Calculated properties

Nb2WReSe8 in Pmm2 by r²SCAN -> calculated band gap 0.00 eV